First-principles data

Q: What does r²SCAN+D3(BJ) give for monoclinic Sc2B2O4SeS (space group Cm) (remark: doubtful)?
A: The hole mass (harmonic mean over directions) is 0.808 m_e.

Task: estimate the r2SCAN result for RbCsS (space group P4/nmm) (remark: doubtful).
Answer: hole mass (harmonic mean over directions) 2.262 m_e

Q: What does PBEsol give for CsAuS2 (space group P4/mbm)?
A: The hole mass (harmonic mean over directions) is 1.037 m_e, the shear modulus (Hill average) is 12.91 GPa, the Young's modulus (Hill average) is 33.23 GPa, the elastic constant C11 is 33.10 GPa and the elastic constant C12 is 14.94 GPa.

Task: estimate the r2SCAN result for tetragonal NaCaAsO4 (space group I-4) (remark: doubtful: two programs disagree under PBEsol).
Answer: hole mass (harmonic mean over directions) 6.582 m_e

Task: estimate the r²SCAN+D3(BJ) result for KGaGeSe2S2 (space group C2).
Answer: hole mass (harmonic mean over directions) 1.571 m_e and highest zone-centre vibration of the computed cell 388.3 cm⁻¹

Q: What does r²SCAN+D3(BJ) give for rhombohedral MgCdZn2Te4 (space group R3m)?
A: The hole mass (harmonic mean over directions) is 0.323 m_e.

Task: estimate the PBEsol+D3(BJ) result for monoclinic LuSbBr6 (space group C2).
Answer: hole mass (harmonic mean over directions) 1.148 m_e

Q: What does LDA give for trigonal Mg3Zn3S5Se (space group P3m1)?
A: The hole mass (harmonic mean over directions) is 0.403 m_e.

Q: What does LDA+U give for rhombohedral TiV2MoO6 (space group R3) (remark: doubtful)?
A: The hole mass (harmonic mean over directions) is 2.051 m_e and the largest spin moment on one atom is 2.164 μB.

Q: What does r2SCAN give for monoclinic Sr4Se2BrCl3 (space group Cm) (remark: doubtful)?
A: The hole mass (harmonic mean over directions) is 1.076 m_e.

Task: estimate the r2SCAN result for Li2H6SO3 (space group Amm2).
Answer: hole mass (harmonic mean over directions) 1.248 m_e

Q: What does MS0 give for cubic MgScIrSn (space group F-43m)?
A: The hole mass (harmonic mean over directions) is 0.393 m_e.

Q: What does r2SCAN give for Al3Ga5Si4O20 (space group P1) (remark: doubtful)?
A: The hole mass (harmonic mean over directions) is 2.866 m_e.

Task: estimate the PBEsol result for trigonal Ba2SrAs2 (space group P-3m1) (remark: doubtful: the gap is so narrow that the bands may be inverted).
Answer: hole mass (harmonic mean over directions) 0.275 m_e

Task: estimate the r2SCAN result for rhombohedral Zn3InAlSe5S (space group R3).
Answer: hole mass (harmonic mean over directions) 0.515 m_e, highest zone-centre vibration of the computed cell 361.1 cm⁻¹ and energy of mixing from Zn3InAlSe6 and Zn3InAlS6 in the R3 structure 5.380 meV/atom

Task: estimate the HSE06 result for monoclinic barium pyrophosphate (space group C2/m) (remark: doubtful).
Answer: hole mass (harmonic mean over directions) 2.835 m_e

Task: estimate the r2SCAN result for orthorhombic KYLuF7 (space group Amm2) (remark: doubtful).
Answer: hole mass (harmonic mean over directions) 6.917 m_e

Task: estimate the PBEsol result for rhombohedral CaGa2As2O7 (space group R32).
Answer: hole mass (harmonic mean over directions) 2.913 m_e

Task: estimate the LDA result for orthorhombic Pb2Sn2S3Te (space group Amm2) (remark: doubtful: the gap is so narrow that the bands may be inverted).
Answer: hole mass (harmonic mean over directions) 0.122 m_e

Task: estimate the LDA result for monoclinic yttrium niobate (space group C2/m) (remark: doubtful).
Answer: hole mass (harmonic mean over directions) 7.180 m_e

Task: estimate the WC result for orthorhombic Sn2HfSiO8 (space group Cmmm).
Answer: hole mass (harmonic mean over directions) 1.846 m_e

Task: estimate the PBEsol result for triclinic Au2InScSe3S (space group P1) (remark: doubtful).
Answer: hole mass (harmonic mean over directions) 0.716 m_e

Task: estimate the LDA result for tetragonal Ag2GaBS4 (space group I-4).
Answer: hole mass (harmonic mean over directions) 0.719 m_e

Q: What does PBEsol give for Au2Ga2S3Se (space group C2)?
A: The hole mass (harmonic mean over directions) is 0.422 m_e.

Task: estimate the GLLB-SC result for trigonal BaMg2S3 (space group P-3m1).
Answer: hole mass (harmonic mean over directions) 0.573 m_e

Q: What does HSE06 give for orthorhombic Ca2AlNO2 (space group Cmc2_1) (remark: doubtful)?
A: The hole mass (harmonic mean over directions) is 4.716 m_e.

Q: What does optB88-vdW give for orthorhombic YGaTe3 (space group Cmc2_1)?
A: The hole mass (harmonic mean over directions) is 0.329 m_e.

Q: What does r²SCAN+D3(BJ) give for rhombohedral AlGaSSe2 (space group R3m) (remark: doubtful)?
A: The hole mass (harmonic mean over directions) is 0.522 m_e.

Task: estimate the r2SCAN result for rhombohedral SnTl2Se2O8 (space group R-3m) (remark: doubtful: two programs disagree under PBEsol).
Answer: hole mass (harmonic mean over directions) 2.282 m_e

Task: estimate the mBEEF result for tetragonal Ca5Bi2O2 (space group P4/mmm).
Answer: hole mass (harmonic mean over directions) 0.229 m_e

Task: estimate the vdW-DF-C09 result for rhombohedral SrCaO2 (space group R-3m).
Answer: hole mass (harmonic mean over directions) 0.810 m_e, shear modulus (Hill average) 73.42 GPa, Young's modulus (Hill average) 180.1 GPa, elastic constant C11 201.4 GPa and elastic constant C12 60.45 GPa

Task: estimate the r²SCAN+D3(BJ)-ATM result for monoclinic Ba3SrAg4Se6 (space group Cm).
Answer: hole mass (harmonic mean over directions) 0.503 m_e